DFT results

Task: estimate the r2SCAN meta-GGA result for ScAl3N4 (space group Pm, no. 6) (under biaxial strain of +1% in the (100) plane).
Answer: cell parameter a 4.995 Å, lattice parameter b 3.234 Å, cell parameter along the c axis 5.667 Å, density ρ 3.300 g/cm³, average nearest-neighbor distance ⟨dNN⟩ 1.907 Å and distance from nitrogen to the closest atom in its first coordination shell 1.851 Å

Task: estimate the DFT (PBEsol) result for Zr4Bi3AsSe4 (space group Cm, no. 8).
Answer: shear modulus (VRH average) 45.25 GPa, modulus of elasticity (Hill average) 114.8 GPa, highest zone-center phonon frequency of the computed cell 231.8 cm⁻¹, enthalpy of mixing ΔH_mix from the Immm end members ZrAsSe and ZrBiSe 9.226 meV atom⁻¹, polycrystalline Poisson's ratio ν (Hill average) 0.269 and aggregate compressional wave velocity VP 4.142 km/s

Task: estimate the M11-L result for Sr2Na2AsPO8 (space group Amm2, no. 38).
Answer: calculated band-gap energy 4.10 eV

Q: What does r2SCAN meta-GGA give for HfPbSi2O8 (space group I-4m2)?
A: The average volume per atom is 11.2 Å^3/atom.